First-principles data

When H2 adsorbed on clean Ir(111) (cell footprint 1.02 nm²) is calculated with r2SCAN+rVV10, the minimum interatomic distance between H of the adsorbed molecule and Ir of the substrate surface is 3.02 Å and the adsorbate net charge from Bader analysis is -0.01 e.